Task: estimate the HSE06 result for the (010) surface of NbRu3Ni2Al4 (Amm2) (6.3 Å film) (remark: doubtful: it includes the strain energy of another functional's geometry).
Answer: surface formation energy 2.31 J/m²

Task: estimate the vdW-DF2 result for the (0 1 0) monoclinic Zr₂Mo₃Ge₄ surface (P2₁/c) (film thickness 10.2 Å) (remark: doubtful: it includes the strain energy of another functional's geometry).
Answer: surface formation energy 1.24 J/m²

Task: estimate the MACE-MPA-0 (machine-learned potential) result for the (0 1 0) monoclinic Al₄PAsSb₂ surface (Cm) (film thickness 6.2 Å).
Answer: surface formation energy 0.54 J/m²

Q: What does r2SCAN give for the (10-10) hexagonal LaPdPb surface (P-62m) (film thickness 13.4 Å)?
A: The surface formation energy is 1.03 J/m².

Task: estimate the r2SCAN result for the (0001) trigonal ScAl₂Si₂ surface (P-3m1) (film thickness 6.2 Å).
Answer: surface formation energy 1.01 J/m²

Task: estimate the r2SCAN result for the (11-20) delafossite CuAlO₂ surface (R-3m) (film thickness 8.5 Å).
Answer: surface formation energy 1.53 J/m²

Task: estimate the r2SCAN result for the (110) surface of Rb3CoH6 (Fm-3m) (6.0 Å film).
Answer: surface formation energy 0.35 J/m²

Task: estimate the PET-OMAD-S (machine-learned potential) result for the (11-20) rhombohedral Sr₂AuN surface (R-3m) (film thickness 5.7 Å).
Answer: surface formation energy 0.78 J/m²

Task: estimate the r2SCAN+rVV10 result for the (1 1 0) tetragonal Zr₂Ni₂GaSb surface (I-42d) (film thickness 6.3 Å).
Answer: surface formation energy 2.18 J/m²

Task: estimate the HISS result for the (010) surface of InGa3N3As (Cm) (8.7 Å film) (remark: doubtful: it includes the strain energy of another functional's geometry).
Answer: surface formation energy 0.45 J/m²

Task: estimate the r2SCAN result for the (100) surface of LaSc2Ga4 (Immm) (10.2 Å film).
Answer: surface formation energy 1.39 J/m²

Task: estimate the PBEsol result for the (10-10) hexagonal Y₃IrPd₂Al₃ surface (P-62m) (film thickness 12.1 Å).
Answer: surface formation energy 1.47 J/m²

Q: What does r2SCAN give for the (11-20) trigonal SrPtTeO₆ surface (P312) (film thickness 5.2 Å)?
A: The surface formation energy is 1.40 J/m².

Q: What does WC give for the (100) surface of ScPd5Ag2 (I4/mmm) (4.0 Å film) (remark: doubtful: it includes the strain energy of another functional's geometry)?
A: The surface formation energy is 1.72 J/m².

Task: estimate the HSE06 result for the (010) surface of ScTiGe4 (Amm2) (7.5 Å film) (remark: doubtful: it includes the strain energy of another functional's geometry).
Answer: surface formation energy 1.58 J/m²

Task: estimate the PBEsol result for the (1 1 0) cubic Ba₂AuP surface (Fm-3m) (film thickness 8.3 Å).
Answer: surface formation energy 0.57 J/m²

Q: What does r2SCAN give for the (100) surface of Cd2Zn3SSe4 (C2) (13.7 Å film)?
A: The surface formation energy is 0.76 J/m².

Task: estimate the PET-OMAD-S (machine-learned potential) result for the (11-20) hexagonal PbSe surface (P6₃/mmc) (film thickness 6.3 Å).
Answer: surface formation energy 0.55 J/m²

Task: estimate the PET-OMat-S (machine-learned potential) result for the (0001) rhombohedral CoCu₄ surface (R-3m) (film thickness 10.3 Å).
Answer: surface formation energy 1.42 J/m²

Task: estimate the r2SCAN result for the (010) surface of CuNi3Sn2Sb (Cm) (8.0 Å film).
Answer: surface formation energy 1.33 J/m²

Task: estimate the HSE06 result for the (010) surface of Mg2Nb2O7 (C2/m) (8.7 Å film).
Answer: surface formation energy 0.68 J/m²

Q: What does HSE06 give for the (1 0 1) tetragonal LaPd₄In₂ surface (I4/mmm) (film thickness 4.4 Å) (remark: doubtful: it includes the strain energy of another functional's geometry)?
A: The surface formation energy is 1.05 J/m².

Q: What does HSE06 give for the (110) surface of Y4PtIn3 (P4/mmm) (5.0 Å film) (remark: doubtful: it includes the strain energy of another functional's geometry)?
A: The surface formation energy is 0.92 J/m².

Task: estimate the LDA result for the (1 0 0) tetragonal TiMoVO₆ surface (P4₂nm) (film thickness 4.7 Å) (remark: doubtful: it includes the strain energy of another functional's geometry).
Answer: surface formation energy 1.38 J/m²

Task: estimate the SOGGA result for the (11-20) trigonal V₃WAl₂C₂ surface (P3m1) (film thickness 5.8 Å) (remark: doubtful: it includes the strain energy of another functional's geometry).
Answer: surface formation energy 3.23 J/m²

Q: What does PET-MAD-S 1.6 (machine-learned potential) give for the (1 0 0) tetragonal AgSn₅Sb₄ surface (I4/mmm) (film thickness 6.0 Å)?
A: The surface formation energy is 0.22 J/m².

Q: What does PBEsol give for the (10-10) surface of BaPdO3 (P63mc) (4.9 Å film)?
A: The surface formation energy is 0.50 J/m².

Q: What does HSE06 give for the (11-20) hexagonal MgPbSSe surface (P-6m2) (film thickness 4.0 Å)?
A: The surface formation energy is 0.14 J/m².

Task: estimate the PBEsol result for the (1 1 0) tetragonal WCu₄Al₃ surface (P4/mmm) (film thickness 5.8 Å).
Answer: surface formation energy 1.68 J/m²

Task: estimate the LDA result for the (11-20) rhombohedral Pb₄SnS₄Te surface (R3m) (film thickness 6.3 Å) (remark: doubtful: it includes the strain energy of another functional's geometry).
Answer: surface formation energy 0.63 J/m²

Q: What does HSE06 give for the (1 0 0) tetragonal Zr₂TaSi₂ surface (P4/mbm) (film thickness 10.2 Å) (remark: doubtful: it includes the strain energy of another functional's geometry)?
A: The surface formation energy is 2.83 J/m².

Q: What does r2SCAN+D3(BJ) give for the (0 1 0) monoclinic Ca₃Zn₂Ge₄ surface (C2/m) (film thickness 8.4 Å)?
A: The surface formation energy is 1.05 J/m².